Simulation summary

ωB97M-V//r²SCAN+rVV10 run on amorphous SiO2 with 4.1 OH per nm², reaction O-H* + Hf(NMe2)4 → O-Hf(NMe2)3* + HNMe2 (Hf(NMe2)4 = tetrakis(dimethylamido)hafnium) at a full inhibitor layer of methanesulfonic acid (bound by MeSO3H + OH* → CH3SO3* + H2O; 3.4 per nm²), less one molecule per cell,, 1.45 nm² cell (remark: not checked against measurements; an unconfirmed saddle; one patch of a glass that a learned potential made; the slab has a lower form) finished: transition-state energy (relative to the separated reactants) = -0.98 eV, activation barrier (from the adsorbed state) = -0.06 eV
rev-vdW-DF2//r²SCAN+rVV10 run on clean (100)-oriented TiN surface, reaction [C2H5O]* + Ru(EtCp)(dmpd) → dmpd* + [C2H5O]Ru(EtCp) (Ru(EtCp)(dmpd) = (2,4-dimethylpentadienyl)(ethylcyclopentadienyl)ruthenium) at a full inhibitor layer of ethanol (bound by EtOH → C2H5O* + ½ H2; 6.7 per nm²), less one molecule per cell,, 1.78 nm² supercell (remark: not checked against measurements; from a constrained structure, not a true saddle) finished: transition-state energy (relative to the separated reactants) = 5.36 eV, activation barrier (from the adsorbed state) = 5.96 eV
optB88-vdW//r²SCAN+rVV10 run on amorphous Al₂O₃ surface bearing 7.2 OH groups per nm², reaction O-H* + Mo(NtBu)2(NMe2)2 → O-Mo(NtBu)(NHtBu)(NMe2)2* (Mo(NtBu)2(NMe2)2 = bis(tert-butylimido)bis(dimethylamido)molybdenum), 2.22 nm² supercell (remark: r2SCAN+rVV10 missed its lab check on barriers; a lower path may exist; a proton moves first, over the path's highest saddle; one patch of a glass that a learned potential made; the slab has a lower form) finished: transition-state energy (relative to the separated reactants, after a proton's move) = -1.71 eV, transition-state energy of a proton's move on adsorption (relative to the separated reactants) = -1.55 eV
optB88-vdW//r²SCAN+rVV10 run on clean W(110), reaction [C2H3O2]* + Hf(NMe2)4 → NMe2* + [C2H3O2]Hf(NMe2)3* (Hf(NMe2)4 = tetrakis(dimethylamido)hafnium) at a full inhibitor layer of acetic acid (bound by AcOH → C2H3O2* + ½ H2; 7.4 per nm²), less one molecule per cell,, 1.48 nm² supercell (remark: not checked against measurements; from a constrained structure, not a true saddle) finished: transition-state energy (relative to the separated reactants) = 4.70 eV, activation barrier (from the adsorbed state) = 5.41 eV
PBE0-D3(BJ) on r²SCAN+rVV10 geometries run on BPSG dielectric containing three boron and two phosphorus atoms per 14 silicon atoms (represented by Si₂₈B₆P₄O₇₅), reaction B-O + H2 → B-H + H-O of one molecule with one B-O bond, one site chosen for a low-lying TS, bond length 1.35 Å, attacked B neighbors: 3 O, leaving O neighbors: 1 B + 1 Si, B–O–Si angle: 134° (remark: barely checked against measurements; the glass is a bond-switching model; probably about 0.2 eV too low, to judge by coupled cluster on molecules; the highest of 2 saddles; the attacked bond doesn't fully break) finished: transition-state energy (relative to the free gas and the empty glass) = 0.83 eV, activation barrier (from the molecule's lowest state beside the bond) = 0.69 eV
rev-vdW-DF2//r²SCAN+rVV10 run on amorphous Si3N4 with 4.3 NH2 and 4.3 NH per nm², reaction [C5H7O2]* + Mo(C6H6)2 → [C5H7O2]Mo(C6H6)* + C6H6 at a full inhibitor layer of acetylacetone (enol) (bound by Hacac + NH2* → C5H7O2* + NH3; 3.4 per nm²), 1.16 nm² cell (remark: not checked against measurements; a structure isn't fully relaxed; from a constrained structure, not a true saddle; its edge-sharing tetrahedra may be unusually reactive; one patch of a glass that a learned potential made; the slab has a lower form; the top may be a constrained point on the way into the layer) finished: transition-state energy (relative to the separated reactants) = 1.09 eV
rev-vdW-DF2 on r²SCAN+rVV10 geometries run on amorphous Si4O5N2, reaction Si-N + HF → Si-F + H-N of one molecule with one Si-N bond, at one 1.84 Å bond picked for a low product, with the attacked Si bonded to 3 O and 1 N, and the leaving N to 3 Si at angles of 110° and 142° to the bond (remark: barely checked against measurements; a learned potential made the glass; probably about 0.2 eV too low, to judge by coupled cluster on molecules) finished: transition-state energy (relative to the free gas and the empty glass) = 0.36 eV, activation barrier (from the molecule's lowest state beside the bond) = 0.38 eV
optB88-vdW//r²SCAN+rVV10 run on OH-terminated a-WO₃ (4.1 OH/nm²) as a model for tungsten native oxide, reaction [C2H3O2]* + MoO2Cl2 → Cl* + [C2H3O2]MoO2Cl at a full inhibitor layer of acetic acid (bound by AcOH + OH* → C2H3O2* + H2O; 3.4 per nm²), less one molecule per cell,, 1.46 nm² supercell (remark: not checked against measurements; from a constrained structure, not a true saddle; one patch of a glass that a learned potential made) finished: transition-state energy (relative to the separated reactants) = 1.16 eV, activation barrier (from the adsorbed state) = 2.00 eV